Simulation summary

Within r2SCAN meta-GGA, CrBe7 (space group Fm-3m, no. 225) is found to have a heat of formation of 0.08 eV/atom. Within r2SCAN meta-GGA, SrMg2(PO4)2 (space group P-3, no. 147) is found to have a total magnetic moment per atom of 0.00 μB per atom.